Si(110):Cl, reaction GeH4(g) + Cl* → H* + GeH3Cl(g) (exchange with a surface group; the two bonds swap partners) at a surface Si atom, 1.25 nm² cell | r²SCAN+rVV10 (remark: includes the strain of a crowded layer) | length of the newly formed H-Si bond in the product 1.48 Å